* electron-attachment-induced cleavage of vapor-phase PHBr₂ into neutral PBr₂ and the atomic hydrogen anion: CCSD(T)//ωB97X-D3(BJ) (remark: not checked against measurements) thermochemical threshold energy at 0 K 2.34 eV
* Si at the Cu(111)/TiN(111) coincidence interface with N-terminated TiN, substituting for Cu 0.8 Å from the interface plane, one solute atom per 0.66 nm², matched at 4:3 surface cells, rotated by 30°, TiN strained by -2.4% and -2.4%: r2SCAN (remark: not checked against measurements; an idealized interface, with no sites tried inside the TiN) segregation energy from a substitutional site in bulk Cu (negative if bound) 0.17 eV
* diamond cubic silicon (space group #227), point defect Gd_Si: DD-RSH-CAM (remark: not converged with the cell's size; a charge may not be stable; this method missed its lab check; 4f levels left out) transition level above valence band (+1/0) 0.43 eV, transition level below conduction band (+1/0) 0.66 eV, transition level above valence band (0/-1) 0.60 eV, transition level below conduction band (0/-1) 0.49 eV
* aqueous oxidation of the Si-H bond of Si(OH)-H on an edge of a ten-atom cage cut from silicon and capped with H, as on a (100) face (a cluster model of silicon) by H2O2, extra explicit H2O: 3, etchant: 1 mol/L, reaction type: multistep oxidation: PBE0-D3(BJ)/SMD//B3LYP-D4 (remark: this method missed its lab check) Gibbs energy barrier at 25 °C (largest rise from the reactants or any minimum reached first) 102.6 kJ/mol, log10 of the Eyring rate per bond in s⁻¹ (25 °C, 1 mol/L of etchant) -5.2
* wurtzite gallium nitride, Fe_Ga-V_N complex, charge +2, spin 2, about Cs symmetry, nucleus: Ga with 4 N at 1.92 to 1.95 Å, 3.24 Å from the atom with the most spin: PBEsol on HSE06 geometries (remark: the sign means little, as η is near 1) quadrupole coupling eQVzz/h of ⁶⁹Ga 5.91 MHz
* the aqueous cleavage of the Ge-H bond of GeH(GeH3)2-H (a cluster model of germanium) by OH⁻, 2 further explicit waters, etchant at 1 mol/L, associative path: ωB97M-V/SMD//B3LYP-D4 (remark: this method missed its lab check; rough, as its top isn't a saddle; ωB97M-V's barriers for Ge and SiGe are far above those from measured etch rates) Gibbs energy barrier at 25 °C (largest rise from the reactants or any minimum reached first) 111.4 kJ/mol, log10 of the Eyring rate per bond in s⁻¹ (25 °C, 1 mol/L of etchant) -6.7, log10 of the second-order Eyring rate constant per bond in L mol⁻¹ s⁻¹ (25 °C, dilute limit) -6.7
* sixfold-coordinated site on the α-AlF₃ (011̄2) surface, vacancy left by removing a top Al atom (originally bonded to 6 F) and 3 F, periodic surface cell, 1.92 nm² in area: HSE06-D3(BJ)//r2SCAN+rVV10 (remark: not checked against measurements) change in energy once the other metal atoms can change sites -0.30 eV
* Mo(110), with half a layer of O in threefold hollows (2×1), I atom (bonded to 3 Mo of the surface; one of 2 alike) of reacted SiH2I2 (split into SiH2 (on O) and 2 × I (on Mo)), coverage 0.89 per nm²: RPBE ΔSCF on r2SCAN+rVV10 geometries (remark: not checked against measurements; other products may be lower) core-level I 3d5/2 binding-energy shift (relative to I bonded to Si in gaseous SiH2I2, after adding the adsorbate-free surface's work function) -2.02 eV
* clean Au(111) single-crystal surface, ordered monolayer of the thiol C7H8S (R-SH → RS* + ½ H2, R = benzyl), 4.58 molecules/nm², 2 per cell: r2SCAN+rVV10 on rev-vdW-DF2 geometries (remark: not checked against measurements; without the herringbone reconstruction) work function of the uncoated surface 5.29 eV
* HF attack on a GeH₂(SiH₃)-OH cluster representing SiGe with Ge–O bond rupture in aqueous medium, 1 M etchant, 3 more waters treated explicitly, associative channel: LC-ωPBE-D3(BJ)/SMD//B3LYP-D4 (remark: this method missed its lab check) Gibbs energy of the reactant complex relative to the separated reactants (25 °C) 16.7 kJ/mol, Gibbs energy of the first transition state relative to the separated reactants (Ge-F forms and 4 H transfers, 25 °C) 62.1 kJ/mol, Gibbs energy of the intermediate relative to the separated reactants (adduct, 25 °C) 12.3 kJ/mol, Gibbs energy of the product complex relative to the separated reactants (25 °C) 11.6 kJ/mol
* SiH2(NHtBu)2 adsorbed on Ru(0001), with a quarter layer of O in hcp hollows (2×2), coverage 0.57 per nm², intact: rev-vdW-DF2 (remark: not checked against measurements; at best metastable, as a reacted form is lower in r2SCAN+rVV10) adsorption energy (negative if bound) -1.63 eV
* tetragonal BTO (space group #99), point defect Co_Ti: HSE06 (remark: the perfect host is probably unstable at 0 K; a charge may not be stable; this method missed its lab check) lowest stable charge -3 e
* zinc-blende GaAs (space group F-43m), interstitial F, charge -1, no free-carrier scattering, 1e20 defects/cm³: r2SCAN + T-matrix and Boltzmann transport (remark: this method missed its lab check on dopants that give free carriers; the defect's scattering is probably a little low) mean phonon-defect scattering rate (0.5 THz) 0.066 ns⁻¹, mean phonon-defect scattering rate (1 THz) 60 ns⁻¹, mean phonon-defect scattering rate (1.5 THz) 11 ns⁻¹, mean phonon-defect scattering rate (2 THz) 38 ns⁻¹, mean phonon-defect scattering rate (3 THz) 40 ns⁻¹, mean phonon-defect scattering rate (4 THz) 11 ns⁻¹
* decomposition of chemisorbed or physisorbed Ir(CH₂CHCH₂)₂ to surface-bound Ir(CH₂CHCH₂)(CH₂CHCH) and H on Al/Ir-terminated IrAl(110): RPBE//rev-vdW-DF2 (remark: this method puts whole depositions too far uphill; a bond is so stretched that an adsorbate may be little more than its pieces) reaction energy (each species adsorbed separately) -0.93 eV
* beta-Si3N4 (space group P63/m), Au on Si's site, net spin 1 μB at charge -2 and 0 μB at charge -3: HSE06 (remark: such barriers missed their lab check, and real ones can be far lower) classical capture barrier from the configuration-coordinate curves (electron capture at charge -2) 1.78 eV, Marcus capture barrier (electron capture at charge -2) 0.57 eV, Marcus capture barrier (hole capture at charge -3) 1.62 eV
* gaseous Ir(MeCp)(CO), name: carbonyl(methylcyclopentadienyl)iridium: ωB97M-V//ωB97X-D3(BJ) (remark: the singlet is spin-contaminated, so the true gap may differ much; a ground state's spin is unsure) electronic energy of the singlet relative to the triplet 0.07 eV
* pseudomorphic Ta film on Al(111), 2 ML: r2SCAN+rVV10 work function 5.28 eV, shortest distance from the first layer to substrate Al 2.85 Å, magnitude of the top layer's Hirshfeld spin moment per atom 0.00 μB, top layer's d-band centre relative to the Fermi level 1.17 eV
* isolated Pt atom on suspended defect-free single-layer h-BN, strained 2% biaxially in tension: RPBE on r2SCAN+rVV10 geometries (remark: not checked against measurements) barrier to pass through the sheet from where it lands 5.67 eV
* bixbyite In2O3 (space group Ia-3), Mg on In's site next to a vacancy of O, charge +2, spin 1/2, on the In site with 6 O at a mean 2.19 Å, about C1 symmetry, nucleus: Mg with 5 O at 1.99 to 2.10 Å, part of the defect, 2.03 Å from the atom with the most spin: r2SCAN on HSE06 geometries quadrupole coupling eQVzz/h of ²⁵Mg 11.9 MHz, net spin on the atom (in its Voronoi cell) -0.008 electrons
* copper (space group #225), pair of substitutional zinc (replacing copper) and interstitial oxygen atoms, 108-site supercell, pair separation 4.03 Å, 1 common host neighbor, O coordinated by 6 Cu: r2SCAN change in the relaxation volume on pairing -0.3 Å³, largest displacement of a host atom 0.19 Å, Bader charge of Zn 0.28 e, shortest Zn-Cu distance 2.45 Å, displacement of Zn off the lattice site 0.04 Å, Bader charge of O -1.14 e
* gaseous BH2Ph⁺, doublet, cation of: phenylborane: ωB97X-D3(BJ) zero-point energy 2.984 eV
* clean RuAl(110) surface, surface Ru atom (bonded to 6 Al and 4 Ru, and to I of the adsorbate; 0.1 Å above the adsorbate-free surface's top heavy atom; one of 2 alike) beside intact adsorbed HI, surface coverage 1.00 nm⁻²: r2SCAN ΔSCF on r2SCAN+rVV10 geometries (remark: its lab check passed, but had no case like this; at best metastable, as a reacted form is lower) core-level Ru 3d5/2 binding-energy shift (relative to the substrate's own line) -0.03 eV, initial-state part of the Ru 3d5/2 shift (relative to the substrate's own line) 0.08 eV, final-state (screening) part of the Ru 3d5/2 shift (relative to the substrate's own line) -0.11 eV
* a-SiO₂ with a surface OH coverage of 4.1 per nm², reaction O-H* + Ru(EtCp)(dmpd) → O-Ru(EtCp)* + Hdmpd (Ru(EtCp)(dmpd) = (2,4-dimethylpentadienyl)(ethylcyclopentadienyl)ruthenium) at a full inhibitor layer of bis(dimethylamino)dimethylsilane (bound by SiMe2(NMe2)2 + H* → SiC4H12N* + C2H7N; 2.1 per nm²), 1.45 nm² supercell, gas pressure 10 Pa: transition-state theory on r2SCAN+rVV10 (remark: not checked against measurements; one patch of a glass that a learned potential made; the slab has a lower form; with estimated vibrations) Arrhenius activation energy of the reaction from the adsorbed state (250 °C) 1.18 eV, log10 of the prefactor of the reaction from the adsorbed state in s⁻¹ (250 °C) 13.5, log10 of the rate constant of the reaction from the adsorbed state in s⁻¹ (250 °C) 2.1, log10 of the reverse rate constant in s⁻¹ (250 °C) 11.0, Arrhenius activation energy of desorption of the gaseous product (250 °C) 1.41 eV, log10 of the prefactor of desorption of the gaseous product in s⁻¹ (250 °C) 19.6
* H-covered 4H-SiC(11-20), reaction CH3(g) + H* → CH4(g) (abstraction by a radical) at a surface Si atom, 1.07 nm² cell: transition-state theory on HSE06-D3(BJ)//r2SCAN+rVV10 (remark: r2SCAN+rVV10 missed its lab check on barriers) log10 of the rate of crossing the barrier in s⁻¹ (from the gas at 1 Torr, per free site, 1100 °C) 4.0, log10 of the rate of crossing the barrier in s⁻¹ (from the gas at 1 Torr, per free site, 1350 °C) 4.1, log10 of the rate of crossing the barrier in s⁻¹ (from the gas at 1 Torr, per free site, 1600 °C) 4.2